WC run on tetragonal V4CrFe in P4/mmm finished: N(E) within ~0.2 eV of EF = 0.690 states/eV per atom
DFT (PBEsol) run on tetragonal Hf3TaCN3 in P4/mmm finished: N(E) within ~0.2 eV of EF = 0.301 states/eV per atom, Voigt–Reuss–Hill shear modulus = 185.3 GPa, VRH Young's modulus = 459.5 GPa, C11 = 543.9 GPa, C12 = 250.9 GPa, C13 = 104.9 GPa
HSE06 hybrid DFT run on Ti3Cu4Ga2 in P-62m finished: N(E) within ~0.2 eV of EF = 0.363 states/eV per atom
HSE06 hybrid DFT run on tetragonal Mo5PtAl2 in P-4m2, in the unit cell of Mo5CuAl2 finished: N(E) within ~0.2 eV of EF = 0.514 states/eV per atom
DFT (PBEsol) run on LiAl3 in Cmmm, on the lattice of ZnAl3 finished: N(E) within ~0.2 eV of EF = 0.389 states/eV per atom, Fermi-surface average of vF = 10.71 10⁵ m/s, Drude plasma energy ħω_p averaged over directions = 9.634 eV, product of resistivity and electron mean free path, averaged over directions = 6.644 10⁻¹⁶ Ω m²
r2SCAN meta-GGA run on 2H-TaS2 in P63/mmc finished: N(E) within ~0.2 eV of EF = 0.766 states/eV per atom
rev-vdW-DF2 run on hexagonal ZrTe in P-6m2, +2.4% biaxial strain parallel to (10-10) finished: N(E) within ~0.2 eV of EF = 0.137 states/eV per atom, E_strain = 14.70 meV per atom, average of the two in-plane principal stresses (tension taken as positive) = 4.107 GPa
DFT (PBEsol) run on tetragonal Nb3W4Mo in P4/mmm finished: N(E) within ~0.2 eV of EF = 0.483 states/eV per atom, Voigt–Reuss–Hill shear modulus = 105.7 GPa, VRH Young's modulus = 279.7 GPa, C11 = 442.8 GPa, C12 = 179.6 GPa, C13 = 170.9 GPa
r2SCAN meta-GGA run on Cu3Al in I4/mmm finished: N(E) within ~0.2 eV of EF = 0.299 states/eV per atom, Fermi-surface average of vF = 9.900 10⁵ m/s
HSEsol run on rhombohedral Zr3N2 in R-3m, -1.2% uniaxial strain parallel to [1-100] finished: N(E) within ~0.2 eV of EF = 0.278 states/eV per atom, E_strain = 1.656 meV per atom, uniaxial stress (tension positive) = -3.291 GPa
HSEsol run on orthorhombic CoCuPd8 in Cmmm finished: N(E) within ~0.2 eV of EF = 0.514 states/eV per atom, near-EF spin polarization = -62.05 %, largest local magnetic moment (spin contribution) = 2.519 μB
r²SCAN+rVV10 run on hexagonal TaTiB4 in P6/mmm finished: N(E) within ~0.2 eV of EF = 0.222 states/eV per atom, Drude plasma energy ħω_p averaged over directions = 7.150 eV, ab-plane unscreened plasma frequency = 7.125 eV, free-carrier plasma energy in the c direction = 7.199 eV, product of resistivity and electron mean free path, averaged over directions = 8.555 10⁻¹⁶ Ω m², basal-plane ρλ = 8.656 10⁻¹⁶ Ω m²
HSE06 hybrid DFT run on tetragonal RuRh4Ga5 in P4/mmm finished: N(E) within ~0.2 eV of EF = 0.186 states/eV per atom, Voigt–Reuss–Hill shear modulus = 96.14 GPa, VRH Young's modulus = 251.1 GPa, C11 = 347.2 GPa, C12 = 157.8 GPa, C13 = 142.4 GPa
DFT (PBEsol) run on tetragonal Mg3Sc4Zr in P4/mmm finished: N(E) within ~0.2 eV of EF = 1.208 states/eV per atom, Voigt–Reuss–Hill shear modulus = 29.11 GPa, VRH Young's modulus = 74.17 GPa, C11 = 99.45 GPa, C12 = 18.67 GPa, C13 = 48.10 GPa
r2SCAN meta-GGA run on tetragonal TiNb2Ga in P42/mmc, in the unit cell of TiNb2Sn finished: N(E) within ~0.2 eV of EF = 1.364 states/eV per atom
HSE06 hybrid DFT run on monoclinic MoP2 in C2/m, in the unit cell of NbP2 finished: N(E) within ~0.2 eV of EF = 0.210 states/eV per atom